Task: estimate the ωB97M-V//r²SCAN+rVV10 result for the etch step (*O)2(*SiCl)SiCl + HCl(g) → (*O)2SiCl2 + *SiHCl (HCl breaking the Si-Si dimer bond; O inserted in two of its back bonds) on Si(100)-(2×1):Cl with one Cl on each dimer atom (surface area of 1.18 nm² per cell) (remark: not checked against measurements).
Answer: adsorption energy before reaction (negative if bound) -0.14 eV and reaction energy (from the separated reactants to the product) -0.91 eV

Q: What does HSE06-D3(BJ)//r²SCAN+rVV10 with a ωB97M-V cluster correction give for the etch step (*O)SiF3 + HF(g) → *OH + SiF4(g) (HF breaking the last Si-O back bond, with a neighbouring group of the surface as the proton's relay; once the site has reacted with 2 HF) on amorphous SiO2 surface with 1.4 free OH/nm² (reaction site: Si, initial bonds to F: 1.56, 1.57 and 1.58 Å, to O: 1.59 Å, bond broken: 1.59 Å, cell area: 1.45 nm²) (remark: not checked against measurements; one patch of a glass that a learned potential made; one site of one small amorphous model; the surface is metastable, as it has a lower form)?
A: The adsorption energy before reaction (negative if bound) is -0.42 eV, the reaction energy (from the separated reactants to the separated products) is 0.06 eV, the reaction energy (from the separated reactants to the adsorbed products, before desorption) is -0.26 eV and the desorption energy of the gaseous product is 0.32 eV.